DFT results

1. Ba3InSe4Br (space group I4/mcm): r2SCAN+rVV10 electron effective mass m_n* (density of states) 0.46 m_e, CB effective density of states at room temperature 7.8e+18 cm^-3, energy difference between the first and second conduction bands 0.40 eV, m_h 0.83 m_e, hole DOS effective mass 0.91 m_e, effective valence band density of states (300 K) 2.2e+19 cm^-3
2. KPr(CO3)2 (space group #15): r²SCAN atomic volume 14 Å3/atom
3. Li4SrBr6 (space group Cmcm): r2SCAN shifted to the HSE06 gap static index of refraction (electronic only) 1.81, electronic dielectric constant 3.27, refractive index at 589 nm 1.84, double refraction at long wavelengths 0.012, birefringence at a wavelength of 589 nm 0.013, ν_d 38
4. Y2PtAu (space group #38): r²SCAN elastic stiffness constant C44 22.3 GPa, elastic stiffness constant C55 40.2 GPa, elastic stiffness constant C66 45.2 GPa